Calculated properties

Calculations on Ca2Cu2HfS5 (space group #12) with PBE0 yield a static dielectric constant of 21.7.